First-principles data

r²SCAN predicts that CaKH₃ (space group #62) has a V_zz(K) of -0.72 ×10²¹ V/m², a η_Q(K) of 0.84, a K quadrupolar coupling constant C_Q (absolute value) of 1.04 MHz, a highest K NQR frequency of 0.580 MHz, a V_zz(Ca) of 0.138 ×10²¹ V/m² and a η_Q(Ca) of 0.58.
r²SCAN predicts that In₄IrNiBa₂ (space group #38) has a V_zz(Ni) of 2.25 ×10²¹ V/m², a η_Q(Ni) of 0.68, a Ni quadrupolar coupling constant C_Q (absolute value) of 8.82 MHz and a highest Ni NQR frequency of 4.74 MHz.
r2SCAN+rVV10 gives C₂₃H₂₈N₂O₅ (space group #5) a V_zz(N) of -9.74 ×10²¹ V/m², a η_Q(N) of 0.24, a N quadrupolar coupling constant C_Q (absolute value) of 4.81 MHz and a highest N NQR frequency of 3.90 MHz.
r²SCAN gives PdAg₂F₅ (space group #15) a V_zz(Ag) of 5.52 ×10²¹ V/m² and a η_Q(Ag) of 0.21.
r²SCAN gives Mg2RhIn (space group P63/mmc) a V_zz(Mg) of -0.73 ×10²¹ V/m², a η_Q(Mg) of 0.00, a Mg quadrupolar coupling constant C_Q (absolute value) of 3.52 MHz, a highest Mg NQR frequency of 1.06 MHz, a V_zz(Rh) of 2.47 ×10²¹ V/m² and a η_Q(Rh) of 0.00.
r2SCAN+rVV10 predicts that In₂LiBr₃ (space group #62) has a V_zz(Li) of 0.024 ×10²¹ V/m², a η_Q(Li) of 0.06, a Li quadrupolar coupling constant C_Q (absolute value) of 0.023 MHz and a highest Li NQR frequency of 0.012 MHz.
r²SCAN predicts that ZnAg₃Na₃Cl₈ (space group #166) has a V_zz(Na) of 0.29 ×10²¹ V/m², a η_Q(Na) of 0.59, a Na quadrupolar coupling constant C_Q (absolute value) of 0.741 MHz, a highest Na NQR frequency of 0.391 MHz, a V_zz(Ag) of 2.03 ×10²¹ V/m² and a η_Q(Ag) of 0.63.
r²SCAN gives AlCo₂Hf₂ (space group #65) a V_zz(Hf) of 9.94 ×10²¹ V/m², a η_Q(Hf) of 0.65, a Hf quadrupolar coupling constant C_Q (absolute value) of 810 MHz, a highest Hf NQR frequency of 166 MHz, a V_zz(Co) of 6.98 ×10²¹ V/m² and a η_Q(Co) of 0.43.